Calculated properties

| crystal | space group | system | functional | calculated Eg [eV] |
|---|---|---|---|---|
| tetragonal AgS2Sc | P-421m | on the lattice of ScAgSe2 | HSE06 | 1.81 |